DFT results

Formula & Symmetry & System & Functional & Remark & True interstitial energy above the ground-state configuration on a host lattice site [eV] \\
\hline
MoP (molybdenum phosphide) & P6̄m2 & diffusion of interstitial W & RPBE on r2SCAN geometries & not checked against measurements & 0.25 \\
TiTaN₂ (titanium tantalum nitride) & I4₁/amd & diffusion of interstitial Si, atomically ordered alloy & r²SCAN & not checked against measurements & 0.34 \\